Computed values

Q: What does RPBE + harmonic transition-state theory on rescaled r2SCAN geometries and vibrations give for interstitial O diffusion in NbB$_{2}$ [P6/mmm, no. 191] (fast-diffusion direction, which lies in the (001) plane, H$_{2}$O/H$_{2}$ atmosphere at 1 bar per gas, dilute-limit model excluding compound formation) (remark: not checked against measurements; the real crystal is probably full of vacancies, unlike this ideal one)?
A: The log₁₀[Φ/(atoms m⁻¹ s⁻¹)] at 100 °C is -50.8, the log₁₀[Φ/(atoms m⁻¹ s⁻¹)] at 400 °C is -19.3 and the log₁₀[Φ/(atoms m⁻¹ s⁻¹)] at 800 °C is -4.5.

Task: estimate the PBEsol + harmonic transition-state theory on rescaled r2SCAN geometries and vibrations result for interstitial P diffusion in PtAl$_{2}$ [Fm$\bar{3}$m, no. 225] (resting configuration: P substitutes for Pt and expels it, in P2 gas at 1 bar, ideal dilute solution without compound formation) (remark: not checked against measurements; the lowest interstitial has a host atom off its site, which may take a high barrier to reach; in the undisturbed crystal it would dissolve less, bind to vacancies much more strongly and perhaps move faster; reaching this path from the most stable site may cost more; beyond the dilute limit, so only a formal value).
Answer: log₁₀[Φ/(atoms m⁻¹ s⁻¹)] at 100 °C 6.6, log₁₀[Φ/(atoms m⁻¹ s⁻¹)] at 400 °C 11.8 and log₁₀[Φ/(atoms m⁻¹ s⁻¹)] at 800 °C 14.3

Task: estimate the RPBE + harmonic transition-state theory on rescaled r2SCAN geometries and vibrations result for interstitial O diffusion in NbN [P$\bar{6}$m2, no. 187] (fastest direction: [001], at 1 bar H$_{2}$O and 1 bar H$_{2}$, dilute limit, compound formation neglected) (remark: not checked against measurements; a lower path may have been missed).
Answer: log₁₀[Φ/(atoms m⁻¹ s⁻¹)] at 100 °C -59.4, log₁₀[Φ/(atoms m⁻¹ s⁻¹)] at 400 °C -23.9 and log₁₀[Φ/(atoms m⁻¹ s⁻¹)] at 800 °C -7.3

Q: What does RPBE + harmonic transition-state theory on rescaled r2SCAN geometries and vibrations give for B migration by the interstitial mechanism in WC [P-6m2] (on the way B takes a site of C and pushes that atom out, in the fastest direction, within the (001) plane, under 1 bar each of B2H6 and H2, as if the solution stayed dilute and no compound formed) (remark: not checked against measurements; a lower path may have been missed)?
A: The log₁₀[Φ/(atoms m⁻¹ s⁻¹)] at 100 °C is -39.6.

Task: estimate the PBEsol + harmonic transition-state theory on rescaled r2SCAN geometries and vibrations result for interstitial O diffusion in V$_{2}$N [P$\bar{3}$1m, no. 162] (fast-diffusion direction, which lies in the (001) plane, H$_{2}$O/H$_{2}$ atmosphere at 1 bar per gas, dilute-limit model excluding compound formation) (remark: not checked against measurements; one saddle of the network is mostly a move of host atoms, with an assumed prefactor).
Answer: log₁₀[Φ/(atoms m⁻¹ s⁻¹)] at 100 °C -5.0, log₁₀[Φ/(atoms m⁻¹ s⁻¹)] at 400 °C 6.0 and log₁₀[Φ/(atoms m⁻¹ s⁻¹)] at 800 °C 11.3

Q: What does PBEsol + harmonic transition-state theory on rescaled r2SCAN geometries and vibrations give for interstitial N diffusion in CoSi [P2$_{1}$3, no. 198] (NH$_{3}$ and H$_{2}$ partial pressures of 1 bar each, dilute-solution approximation, compound formation neglected) (remark: not checked against measurements)?
A: The log₁₀[Φ/(atoms m⁻¹ s⁻¹)] at 100 °C is -37.2, the log₁₀[Φ/(atoms m⁻¹ s⁻¹)] at 400 °C is -10.2 and the log₁₀[Φ/(atoms m⁻¹ s⁻¹)] at 800 °C is 2.5.

Q: What does r2SCAN + harmonic transition-state theory give for H migration by the interstitial mechanism in Ta4N5 [I4/m] (no tunneling, in the fastest direction, nearly isotropic, under 1 bar of H2, as if the solution stayed dilute and no compound formed) (remark: not checked against measurements)?
A: The log₁₀[Φ/(atoms m⁻¹ s⁻¹)] at 100 °C is -24.6, the log₁₀[Φ/(atoms m⁻¹ s⁻¹)] at 400 °C is -4.9 and the log₁₀[Φ/(atoms m⁻¹ s⁻¹)] at 800 °C is 4.2.

Task: estimate the r2SCAN+rVV10 + harmonic transition-state theory on rescaled r2SCAN geometries and vibrations result for interstitial B diffusion in MoSi$_{2}$ [I4/mmm, no. 139] (fastest direction: [001], at 1 bar B$_{2}$H$_{6}$ and 1 bar H$_{2}$, dilute limit, compound formation neglected) (remark: not checked against measurements).
Answer: log₁₀[Φ/(atoms m⁻¹ s⁻¹)] at 100 °C -31.1, log₁₀[Φ/(atoms m⁻¹ s⁻¹)] at 400 °C -4.9 and log₁₀[Φ/(atoms m⁻¹ s⁻¹)] at 800 °C 7.5

Q: What does RPBE + harmonic transition-state theory on rescaled r2SCAN geometries and vibrations give for F migration by the interstitial mechanism in NbC [Fm-3m] (at rest F takes a site of C and pushes that atom out, under 1 bar each of HF and H2, as if the solution stayed dilute and no compound formed) (remark: not checked against measurements; the defect's cell may have distorted, which slightly raises its energy; one saddle of the network is mostly a move of host atoms, with an assumed prefactor)?
A: The log₁₀[Φ/(atoms m⁻¹ s⁻¹)] at 100 °C is -71.2, the log₁₀[Φ/(atoms m⁻¹ s⁻¹)] at 400 °C is -31.7 and the log₁₀[Φ/(atoms m⁻¹ s⁻¹)] at 800 °C is -13.4.

Q: What does PBEsol + harmonic transition-state theory on rescaled r2SCAN geometries and vibrations give for F migration by the interstitial mechanism in Au [Fm-3m] (under 1 bar each of HF and H2, as if the solution stayed dilute and no compound formed) (remark: not checked against measurements)?
A: The log₁₀[Φ/(atoms m⁻¹ s⁻¹)] at 100 °C is -30.3, the log₁₀[Φ/(atoms m⁻¹ s⁻¹)] at 400 °C is -8.7 and the log₁₀[Φ/(atoms m⁻¹ s⁻¹)] at 800 °C is 1.4.

Q: What does r2SCAN+rVV10 + harmonic transition-state theory on rescaled r2SCAN geometries and vibrations give for interstitial P diffusion in TaN [P$\bar{6}$m2, no. 187] (P on the N site with that N atom displaced, fastest direction, in the (001) plane, 1 bar P2, dilute limit, no compound formation) (remark: not checked against measurements; the small cell strains the interstitial, raising its energy; the small cell strains the saddle, raising its energy; a lower path may have been missed)?
A: The log₁₀[Φ/(atoms m⁻¹ s⁻¹)] at 100 °C is -118.9, the log₁₀[Φ/(atoms m⁻¹ s⁻¹)] at 400 °C is -57.9 and the log₁₀[Φ/(atoms m⁻¹ s⁻¹)] at 800 °C is -29.7.

Q: What does r2SCAN + harmonic transition-state theory give for P migration by the interstitial mechanism in TaSi2 [P6222] (on the way P takes a site of Si and pushes that atom out, in the fastest direction, along [001], under 1 bar of P2, as if the solution stayed dilute and no compound formed) (remark: not checked against measurements; one saddle of the network is mostly a move of host atoms, with an assumed prefactor)?
A: The log₁₀[Φ/(atoms m⁻¹ s⁻¹)] at 100 °C is -36.6, the log₁₀[Φ/(atoms m⁻¹ s⁻¹)] at 400 °C is -12.7 and the log₁₀[Φ/(atoms m⁻¹ s⁻¹)] at 800 °C is -1.5.

Task: estimate the RPBE + harmonic transition-state theory on rescaled r2SCAN geometries and vibrations result for interstitial Ar diffusion in Ti$_{5}$Si$_{3}$ [P6$_{3}$/mcm, no. 193] (along the fastest direction [001], Ar pressure of 1 bar, assuming a dilute solution and no compound formation) (remark: not checked against measurements; one saddle of the network is mostly a move of host atoms, with an assumed prefactor).
Answer: log₁₀[Φ/(atoms m⁻¹ s⁻¹)] at 100 °C -84.0, log₁₀[Φ/(atoms m⁻¹ s⁻¹)] at 400 °C -40.1 and log₁₀[Φ/(atoms m⁻¹ s⁻¹)] at 800 °C -19.7

Task: estimate the PBEsol + harmonic transition-state theory on rescaled r2SCAN geometries and vibrations result for N migration by the interstitial mechanism in TiB2 [P6/mmm] (in the fastest direction, along [001], under 1 bar each of NH3 and H2, as if the solution stayed dilute and no compound formed) (remark: not checked against measurements; one hop wasn't confirmed by a DFT saddle, so a barrier may be higher; reaching this path from the most stable site may cost more).
Answer: log₁₀[Φ/(atoms m⁻¹ s⁻¹)] at 100 °C -54.6, log₁₀[Φ/(atoms m⁻¹ s⁻¹)] at 400 °C -19.9 and log₁₀[Φ/(atoms m⁻¹ s⁻¹)] at 800 °C -3.5

Q: What does PBEsol + harmonic transition-state theory on rescaled r2SCAN geometries and vibrations give for interstitial C diffusion in RhSi [Pnma, no. 62] (fastest direction: [100], at 1 bar CH$_{4}$ and 1 bar H$_{2}$, dilute limit, compound formation neglected) (remark: not checked against measurements)?
A: The log₁₀[Φ/(atoms m⁻¹ s⁻¹)] at 100 °C is -44.5, the log₁₀[Φ/(atoms m⁻¹ s⁻¹)] at 400 °C is -12.3 and the log₁₀[Φ/(atoms m⁻¹ s⁻¹)] at 800 °C is 2.9.

Task: estimate the RPBE + harmonic transition-state theory on rescaled r2SCAN geometries and vibrations result for interstitial F diffusion in ZrSi$_{2}$ [Cmcm, no. 63] (∥ [100] (fastest axis), P_F$_{2}$ = 1 bar, hypothetical dilute solid solution with no compound formed) (remark: not checked against measurements; beyond the dilute limit, so only a formal value).
Answer: log₁₀[Φ/(atoms m⁻¹ s⁻¹)] at 100 °C 15.3